{"formula": "MgHfN2", "sg": "I41/amd", "xc": "r2SCAN+rVV10", "density [g/cm3]": 8.65, "energy above the convex hull of competing phases [meV atom⁻¹]": -158, "cohesive energy [eV/atom]": 6.27}
{"formula": "Zn2P2Se6", "sg": "C2/c", "xc": "r2SCAN+U+rVV10", "density [g/cm3]": 4.36, "energy above the convex hull of competing phases [meV atom⁻¹]": 41}
{"formula": "Ni9Cu3Ge4P2", "sg": "P-62m", "case": "(10-11) surface, no spin", "xc": "DFT-r2SCAN", "electron work function [eV]": 4.71}
{"formula": "Mo3Sb", "sg": "Pm-3n", "xc": "DFT-PBEsol", "density [g/cm3]": 10.50, "energy above the convex hull of competing phases [meV atom⁻¹]": 90, "DOS at EF [per eV per atom]": 0.63}
{"formula": "Hf3Zr2N4(201) slab", "sg": "C2/m", "xc": "DFT-r2SCAN", "electron work function [eV]": 3.09}
{"formula": "Hf2N2Te", "sg": "C2/c", "xc": "DFT-r2SCAN", "magnetic moment [μ_B/atom]": 0.00}
{"formula": "TlGd2CuO4", "sg": "P21/m", "xc": "r2SCAN+U+rVV10", "bulk modulus B [GPa]": 51}
{"formula": "LiAsTeO6", "sg": "R3", "xc": "DFT-r2SCAN", "formation energy per atom [eV/atom]": -1.36}
{"formula": "Na3Ga3SiSe8", "sg": "P422", "xc": "r2SCAN+rVV10", "mean atomic volume [Å³ per atom]": 24.6}
{"formula": "TiNb2Co2NiSi3(012) slab", "sg": "Pnma", "case": "NM calculation", "xc": "DFT-r2SCAN", "specific surface energy [J/m2]": 2.94}
{"formula": "Hf2S", "sg": "P63/mmc", "case": "(10-11) surface", "xc": "r2SCAN+rVV10", "electron work function [eV]": 4.08}
{"formula": "CuMg2AlSe4", "sg": "I-42m", "xc": "PBEsol, with faces that a learned potential relaxed and DFT didn't", "formation energy of a 5 nm nanoparticle from MLIP-relaxed slabs (no DFT relaxation) [eV/atom]": -0.768}